Computed values

We ran SevenNet-l3i5 (machine-learned potential) on VRuCoPt (Pmmm) (remark: doubtful: the cell and its end members may not have kept one structure) and found that its VRuPt2–VRuCo2 mixing energy (P4/mmm endmembers as reference) is -24.45 meV atom⁻¹.
When intermetallic V2Ru2CoPt3 (Fmmm) is calculated with PBEsol (remark: doubtful: the cell and its end members may not have kept one structure), the VRuPt2–VRuCo2 mixing energy (P4/mmm endmembers as reference) is 0.155 meV atom⁻¹.